Calculated properties

compound  system  theory  remark  segregation energy from the same sort of site in bulk CoSi2 (negative if bound) (most stable site) [eV]
Cl substituting for Co at the Σ11 (113)[1-10] symmetric tilt grain boundary in fluorite CoSi2  1.07 solute atoms per nm²  r²SCAN  not checked against measurements  -0.91